Ni₂PtCoFe₄ (space group #123)
functional: DFT-PBEsol
density of states within about 0.2 eV of the Fermi level: 0.914 states/eV per atom
spin polarisation near the Fermi level: -27.36 %
largest spin moment on one atom: 2.603 μB

MoSnS₄ (space group #10)
functional: rev-vdW-DF2
density of states within about 0.2 eV of the Fermi level: 0.389 states/eV per atom

In₂NAs (space group #156), ε_biax = +1% in the (0001) plane
functional: PBE+D3
density of states within about 0.2 eV of the Fermi level: 0.199 states/eV per atom
mean Fermi velocity: 3.481 10⁵ m/s
energy relative to the unstrained cell: 1.643 meV/atom
mean in-plane stress, positive in tension: 1.174 GPa

IrNiSi4 (space group R-3m), at 2 GPa
functional: DFT-PBE
density of states within about 0.2 eV of the Fermi level: 0.231 states/eV per atom

W2N (space group I41/amd)
functional: DFT (LDA)
density of states within about 0.2 eV of the Fermi level: 0.591 states/eV per atom

bcc W
functional: DFT (LDA)
density of states within about 0.2 eV of the Fermi level: 0.475 states/eV per atom
mean Fermi velocity: 8.424 10⁵ m/s
shear modulus (Hill average): 160.7 GPa
Young's modulus (Hill average): 416.0 GPa
elastic constant C11: 569.5 GPa
elastic constant C12: 220.6 GPa
observed: shear modulus 157 GPa (polycrystal, 298 K), Young's modulus 400 GPa (bcc), C11 501 GPa (bcc, single crystal, 298 K), C12 200 GPa (single crystal, 298 K)

Pb3Zr3In2N2 (space group P-4m2)
functional: DFT-PBEsol
remark: doubtful
density of states within about 0.2 eV of the Fermi level: 0.386 states/eV per atom

Sc6HgAlC2 (space group P4/mmm), -2.25% biaxial strain in the (001) plane
functional: DFT-PBE
density of states within about 0.2 eV of the Fermi level: 0.610 states/eV per atom

CdGeP₂ (space group #160), using the PbGeP₂ cell parameters
functional: optB86b-vdW
density of states within about 0.2 eV of the Fermi level: 0.364 states/eV per atom
mean Fermi velocity: 3.262 10⁵ m/s

InAl2NAs2 (space group Imm2)
functional: DFT-PBEsol
density of states within about 0.2 eV of the Fermi level: 0.065 states/eV per atom

MnPTe₃ (space group #12)
functional: rev-vdW-DF2
density of states within about 0.2 eV of the Fermi level: 0.754 states/eV per atom
spin polarisation near the Fermi level: -4.52 %
largest spin moment on one atom: 3.463 μB

GaKSSe, 2D sheet
functional: DFT-PBE
density of states within about 0.2 eV of the Fermi level: 1.403 states/eV per atom